First-principles data

zinc-blende InSb in F-43m, (110) surface, 6.9 Å film by PBEsol => electron affinity χ 4.50 eV [experiment: electron affinity 4.59 eV (single crystal, (110) face, photoelectric threshold minus gap)]